Simulation summary

With r2SCAN+U, we obtain for trigonal AcScNpO₆ in P3̄1c, trigonal an other spins edge below the valence band top of 0.19 eV and an other spins edge above the conduction band bottom of 0.13 eV.
Calculations on trigonal KPu₂Cl₆ in P3̄1m, trigonal with r2SCAN+U yield an other spins edge below the valence band top of 4.38 eV and an other spins edge above the conduction band bottom of 1.78 eV.
With r2SCAN+U, we obtain for rhombohedral CaNi₃(CO₃)₄ in R32, rhombohedral an other spins edge below the valence band top of 0.21 eV and an other spins edge above the conduction band bottom of 0.17 eV.
With r2SCAN+U, we obtain for rhombohedral KIn₂PuBr₆ in R3, rhombohedral an other spins edge below the valence band top of 0.17 eV and an other spins edge above the conduction band bottom of 1.69 eV.